First-principles data

CaO (space group Pm-3m) was studied in DFT-r2SCAN, where its average LO phonon energy equals 67 meV.
Within r2SCAN+rVV10 and r2SCAN, CaMg2Sb2 (space group P-3m1) is found to have an average LO phonon energy of 28 meV.